Calculated properties

With DFT-r2SCAN, we obtain for Cu₄Ni₁₅Mn (space group P1̄, No. 2) a density of 9.11 g/cm³, an energy above competing phases of 38 meV/atom, a cohesive energy of 4.43 eV/atom and a states at Fermi level of 0.89 per eV per atom.
Calculations on IrBH (space group P4/nmm) with DFT-r2SCAN yield a density of 9.12 g/cm³, an energy above competing phases of 278 meV/atom, a cohesive energy of 5.11 eV/atom and a states at Fermi level of 0.41 per eV per atom.
Calculations on Cu₃S₂ (space group R3̄m, No. 166) with DFT-PBEsol yield a density of 5.60 g/cm³, an energy above competing phases of 32 meV/atom and a states at Fermi level of 0.53 per eV per atom.
Calculations on ZrTmKSe₄ (space group P1̄, No. 2) with r²SCAN+rVV10 yield a density of 4.84 g/cm³ and an energy above competing phases of 5 meV/atom.
Calculations on Co2FeSi (space group Fm-3m) with DFT-r2SCAN yield a density of 7.65 g/cm³, an energy above competing phases of -44 meV/atom, a cohesive energy of 5.10 eV/atom and a states at Fermi level of 0.17 per eV per atom.
With DFT-r2SCAN, we obtain for trüstedtite (trinickel tetraselenide) a density of 6.64 g/cm³, an energy above competing phases of -28 meV/atom, a cohesive energy of 3.81 eV/atom and a states at Fermi level of 0.51 per eV per atom. As measured, it has a density of 6.65 g/cm³ (trüstedtite).
Calculations on Ta6C5 (space group C2/m) with DFT-r2SCAN yield a density of 14.46 g/cm³, an energy above competing phases of -10 meV/atom, a cohesive energy of 8.48 eV/atom and a states at Fermi level of 0.30 per eV per atom.
Calculations on Sr₄LiB₃N₆ (space group Im3̄m, No. 229) with r²SCAN+rVV10 yield a density of 3.86 g/cm³, an energy above competing phases of -42 meV/atom and a cohesive energy of 5.40 eV/atom. In the lab, it shows a density of 3.797 g/cm³ (cubic, X-ray density).
Calculations on Mo₂Th₇O₁₆ (space group I4/mmm, No. 139) with DFT-r2SCAN yield a density of 9.50 g/cm³ and a cohesive energy of 7.61 eV/atom.
Calculations on Cu6Zn7Al4Se16 (space group I-43m) with DFT-r2SCAN yield a density of 5.16 g/cm³, an energy above competing phases of 55 meV/atom and a cohesive energy of 3.37 eV/atom.
With DFT-r2SCAN, we obtain for Al₇Gd₇CaSiO₂₄ (space group P1, No. 1) a density of 7.07 g/cm³, an energy above competing phases of 25 meV/atom and a cohesive energy of 6.73 eV/atom.
With r²SCAN+rVV10, we obtain for Sn2(BF4)F3 (space group C2/m) (no spin) a density of 4.20 g/cm³ and a cohesive energy of 4.67 eV/atom.
Calculations on Ti₃Sc₇B₁₂N₃Cl (space group P3m1, No. 156) with DFT-r2SCAN yield a density of 4.11 g/cm³, an energy above competing phases of 43 meV/atom, a cohesive energy of 6.38 eV/atom and a states at Fermi level of 0.26 per eV per atom.
Calculations on AlCo₂Nd (space group C2/m, No. 12) with DFT-r2SCAN yield a density of 7.07 g/cm³, an energy above competing phases of 98 meV/atom and a states at Fermi level of 0.60 per eV per atom.
With DFT-r2SCAN, we obtain for Pd₆LaCa (space group P4/mmm, No. 123) a density of 9.51 g/cm³, an energy above competing phases of 38 meV/atom, a cohesive energy of 4.50 eV/atom and a states at Fermi level of 0.51 per eV per atom.
Calculations on Zr₁₁ScN₁₆ (space group C2/m, No. 12) with DFT-r2SCAN yield a density of 5.57 g/cm³, an energy above competing phases of 75 meV/atom, a cohesive energy of 6.85 eV/atom and a states at Fermi level of 0.29 per eV per atom.
With DFT-r2SCAN, we obtain for Pd₂BiTe₂ (space group P6₃/mmc, No. 194) a density of 9.16 g/cm³, an energy above competing phases of 31 meV/atom, a cohesive energy of 3.33 eV/atom and a states at Fermi level of 0.50 per eV per atom.
With DFT-r2SCAN, we obtain for CaN₈ (space group Im3̄m, No. 229) a density of 1.47 g/cm³, an energy above competing phases of 39 meV/atom, a cohesive energy of 4.68 eV/atom and a states at Fermi level of 0.43 per eV per atom.
With DFT-r2SCAN, we obtain for La5Ni2Si3 (space group Pm) a density of 6.03 g/cm³, an energy above competing phases of 5 meV/atom, a cohesive energy of 4.95 eV/atom and a states at Fermi level of 0.57 per eV per atom.
Calculations on MgLi₂SiTe₃Se (space group Cm, No. 8) with r²SCAN+rVV10 yield a density of 3.91 g/cm³, an energy above competing phases of 39 meV/atom and a cohesive energy of 3.32 eV/atom.
With DFT-r2SCAN, we obtain for MgSrSbF (space group P4/nmm, No. 129) a density of 4.46 g/cm³, an energy above competing phases of 24 meV/atom and a cohesive energy of 3.88 eV/atom.
Calculations on Sc₂₉Y₂BaS₃₂ (space group P4/mmm, No. 123) with DFT-r2SCAN yield a density of 3.74 g/cm³, an energy above competing phases of 54 meV/atom, a cohesive energy of 5.55 eV/atom and a states at Fermi level of 0.51 per eV per atom.
With r²SCAN+D4, we obtain for SiTeS (space group P2₁/c, No. 14) a density of 3.64 g/cm³ and an energy above competing phases of 16 meV/atom.
Calculations on Y₂LiKGe₂S₆ (space group P2₁/m, No. 11) with r²SCAN+rVV10 yield a density of 3.29 g/cm³, an energy above competing phases of 82 meV/atom and a cohesive energy of 4.64 eV/atom.
With DFT-r2SCAN, we obtain for mercury titanate (HgTiO₃) (space group C2/c, No. 15) a density of 7.20 g/cm³ and a cohesive energy of 4.83 eV/atom.
Calculations on ReTl₂O₅ (space group P321, No. 150) with DFT-r2SCAN yield a density of 6.83 g/cm³, an energy above competing phases of 64 meV/atom and a cohesive energy of 4.61 eV/atom.
With DFT-r2SCAN, we obtain for TiHf₆N₈ (space group P1̄, No. 2) a density of 11.41 g/cm³, an energy above competing phases of 19 meV/atom, a cohesive energy of 7.30 eV/atom and a states at Fermi level of 0.19 per eV per atom.
Calculations on neodymium orthotantalate (NdTaO₄) (space group I222, No. 23) with DFT-PBEsol yield a density of 7.70 g/cm³.
With DFT-r2SCAN, we obtain for Hf₄SeS (space group P4mm, No. 99) a density of 11.42 g/cm³, an energy above competing phases of 123 meV/atom, a cohesive energy of 6.08 eV/atom and a states at Fermi level of 0.50 per eV per atom.
With DFT-r2SCAN, we obtain for Sn₂V₂Ti₇C₈ (space group P3̄m1, No. 164) a density of 5.77 g/cm³, an energy above competing phases of 48 meV/atom, a cohesive energy of 6.55 eV/atom and a states at Fermi level of 0.31 per eV per atom.
Calculations on AlSi₁₂C₁₂NH (space group P3̄m1, No. 164) with r²SCAN+rVV10 yield a density of 3.13 g/cm³, an energy above competing phases of 26 meV/atom and a cohesive energy of 6.36 eV/atom.
Calculations on MnSi2O6 (space group P-1) with r²SCAN+U+rVV10 yield a density of 3.30 g/cm³ and an energy above competing phases of 57 meV/atom.